With r²SCAN, we obtain for Al on Y's site next to Ge on Y's site in cubic Y2O3 (Ia-3) (charge -1, on the Y site with 6 O at 2.25 to 2.33 Å and the Y site with 6 O at 2.28 Å) (remark: such values missed their lab check) an O 1s initial-state CLS (binding-energy scale, perfect-crystal reference) of one atom at a distance of 3.5 Å from the defect centre of -0.80 eV, an O 1s initial-state CLS (binding-energy scale, perfect-crystal reference) of one atom at a distance of 3.7 Å from the defect centre of -0.09 eV, an O 1s initial-state CLS (binding-energy scale, perfect-crystal reference) of one atom at a distance of 3.8 Å from the defect centre of 0.17 eV, an O 1s initial-state CLS (binding-energy scale, perfect-crystal reference) of one atom at a distance of 4.4 Å from the defect centre of -0.92 eV, an O 1s initial-state CLS (binding-energy scale, perfect-crystal reference) of one atom at a distance of 5.0 Å from the defect centre of -0.50 eV and an O 1s initial-state CLS (binding-energy scale, perfect-crystal reference) of one atom at a distance of 5.4 Å from the defect centre of -0.43 eV.
With r²SCAN, we obtain for the V_O–F_O complex in rutile titania (in the q = +3 charge state) (remark: such values missed their lab check) an O 1s initial-state CLS (binding-energy scale, perfect-crystal reference) of one atom at a distance of 2.1 Å from the defect centre of 0.06 eV, an O 1s initial-state CLS (binding-energy scale, perfect-crystal reference) of one atom at a distance of 2.4 Å from the defect centre of 0.11 eV, an O 1s initial-state CLS (binding-energy scale, perfect-crystal reference) of one atom at a distance of 2.5 Å from the defect centre of 0.01 eV, an O 1s initial-state CLS (binding-energy scale, perfect-crystal reference) of one atom at a distance of 2.6 Å from the defect centre of -0.02 eV, an O 1s initial-state CLS (binding-energy scale, perfect-crystal reference) of one atom at a distance of 3.1 Å from the defect centre of 0.20 eV and an O 1s initial-state CLS (binding-energy scale, perfect-crystal reference) of one atom at a distance of 3.2 Å from the defect centre of 0.50 eV.
With r²SCAN, we obtain for the H_i–Ta_Hf complex in HZO (Pc) (ferroelectric orthorhombic phase with alternating (001) planes of Hf and Zr, q = 0) (remark: such values missed their lab check) an initial-state O 1s core-level binding energy shift relative to the pristine crystal, averaged over 2 atoms at 2.9 Å from the defect center (higher value of 2 inequivalent site types at that distance) of 0.05 eV, an initial-state O 1s core-level binding-energy shift relative to the perfect crystal (single atom 3.3 Å from the defect center, lower value of the 2 inequivalent sites at that distance) of 0.02 eV, an initial-state O 1s core-level binding energy shift relative to the pristine crystal for an atom 3.3 Å from the defect center (higher value of 2 inequivalent site types at that distance) of 0.17 eV and an O 1s initial-state CLS (binding-energy scale, perfect-crystal reference) of one atom at a distance of 3.5 Å from the defect centre of 0.10 eV.
Calculations on the Cu_i–Sr_Hf complex in monoclinic hafnia (in the q = -1 charge state) with r²SCAN (remark: such values missed their lab check) yield an O 1s initial-state CLS (binding-energy scale, perfect-crystal reference) of one atom at a distance of 3.2 Å from the defect centre of 0.41 eV, an O 1s initial-state CLS (binding-energy scale, perfect-crystal reference) of one atom at a distance of 3.4 Å from the defect centre of -0.55 eV, an O 1s initial-state CLS (binding-energy scale, perfect-crystal reference) of one atom at a distance of 3.5 Å from the defect centre of -0.14 eV, an O 1s initial-state CLS (binding-energy scale, perfect-crystal reference) of one atom at a distance of 3.7 Å from the defect centre of -0.63 eV, an O 1s initial-state CLS (binding-energy scale, perfect-crystal reference) of one atom at a distance of 3.8 Å from the defect centre of -0.15 eV and an O 1s initial-state CLS (binding-energy scale, perfect-crystal reference) of one atom at a distance of 4.3 Å from the defect centre of -0.48 eV.
Calculations on the Ti_Zr–C_O complex in m-zirconium dioxide (q = -2, 4-fold coordinated O site, host O–Zr bond lengths 2.15–2.27 Å) with r²SCAN (remark: such values missed their lab check) yield an O 1s initial-state CLS (binding-energy scale, perfect-crystal reference) of one atom at a distance of 2.2 Å from the defect centre of -0.44 eV, an initial-state O 1s core-level binding-energy shift relative to the perfect crystal (single atom 2.3 Å from the defect center, lower value of the 2 inequivalent sites at that distance) of -0.48 eV, an initial-state O 1s core-level binding energy shift relative to the pristine crystal for an atom 2.3 Å from the defect center (higher value of 2 inequivalent site types at that distance) of -0.29 eV, an O 1s initial-state CLS (binding-energy scale, perfect-crystal reference) of one atom at a distance of 2.4 Å from the defect centre of -0.38 eV, an O 1s initial-state CLS (binding-energy scale, perfect-crystal reference) of one atom at a distance of 3.0 Å from the defect centre of -0.47 eV and an O 1s initial-state CLS (binding-energy scale, perfect-crystal reference) of one atom at a distance of 3.1 Å from the defect centre of -0.38 eV.
With r²SCAN, we obtain for the Y_Sn–Na_Sn complex in tetragonal stannous oxide (in the q = 0 charge state) (remark: such values missed their lab check) an O 1s binding-energy shift from the defect-free crystal in the initial-state approximation (average of 2 atoms 1.5 Å from the defect center) of -0.60 eV, an initial-state ΔEB(O 1s) w.r.t. perfect crystal (avg. of 2 atoms at r = 3.1 Å from defect center, lower-valued of 2 site types at this r) of -0.54 eV and an initial-state O 1s core-level binding energy shift relative to the pristine crystal, averaged over 2 atoms at 3.1 Å from the defect center (higher value of 2 inequivalent site types at that distance) of -0.26 eV.
With r²SCAN, we obtain for the V_Mg–Ti_Mg complex in rock-salt magnesia (in the q = 0 charge state) (remark: such values missed their lab check) an O 1s binding-energy shift from the defect-free crystal in the initial-state approximation (average of 2 atoms 1.5 Å from the defect center) of 0.89 eV, an O 1s binding-energy shift from the defect-free crystal in the initial-state approximation (average of 2 atoms 2.5 Å from the defect center) of 1.09 eV, an O 1s binding-energy shift from the defect-free crystal in the initial-state approximation (average of 2 atoms 2.6 Å from the defect center) of -0.81 eV, an O 1s binding-energy shift from the defect-free crystal in the initial-state approximation (average of 2 atoms 3.3 Å from the defect center) of 0.70 eV and an O 1s binding-energy shift from the defect-free crystal in the initial-state approximation (average of 2 atoms 3.4 Å from the defect center) of -0.89 eV.
Calculations on Mg on Al's site next to Si on Al's site in rhombohedral LaAlO3 (R-3c) (charge 0) with r²SCAN (remark: such values missed their lab check) yield an O 1s initial-state CLS (binding-energy scale, perfect-crystal reference) of one atom at a distance of 3.7 Å from the defect centre of 0.43 eV and an O 1s initial-state CLS (binding-energy scale, perfect-crystal reference) of one atom at a distance of 3.9 Å from the defect centre of -0.38 eV.
With r²SCAN, we obtain for the H_i–P_Si complex in hafnon (hafnium orthosilicate) (in the q = -2 charge state) (remark: such values missed their lab check) an O 1s initial-state CLS (binding-energy scale, perfect-crystal reference) of one atom at a distance of 1.4 Å from the defect centre of -0.06 eV, an initial-state O 1s core-level binding-energy shift relative to the perfect crystal (single atom 2.0 Å from the defect center, lower value of the 2 inequivalent sites at that distance) of -0.08 eV, an initial-state O 1s core-level binding energy shift relative to the pristine crystal for an atom 2.0 Å from the defect center (higher value of 2 inequivalent site types at that distance) of 0.06 eV, an O 1s initial-state CLS (binding-energy scale, perfect-crystal reference) of one atom at a distance of 2.3 Å from the defect centre of -1.25 eV, an O 1s initial-state CLS (binding-energy scale, perfect-crystal reference) of one atom at a distance of 2.5 Å from the defect centre of -1.27 eV and an O 1s initial-state CLS (binding-energy scale, perfect-crystal reference) of one atom at a distance of 2.7 Å from the defect centre of -1.13 eV.